First-principles data

Ni2GeSb [P-6m2, no. 187] by PET-OMat-S (machine-learned potential) => shear modulus (Hill average) 43.13 GPa, Young's modulus (Hill average) 115.9 GPa, elastic constant C11 164.0 GPa, elastic constant C12 110.2 GPa, elastic constant C13 91.16 GPa, elastic constant C33 197.3 GPa
NbVCl6 [I4/mmm] by DFT (PBEsol) (remark: not the ground state) => density of states within about 0.4 eV of the Fermi level 0.629 states/eV per atom, highest zone-centre vibration of the computed cell 367.6 cm⁻¹
Ta5W [Cmmm, no. 65] by r2SCAN-L => volume 17.8 Å³ per atom
γ-TiAl [P4/mmm, no. 123], +1.2% shear strain between [001] and [110] by EAM (force field) (remark: without LO-TO splitting) => highest zone-center phonon frequency 412 cm⁻¹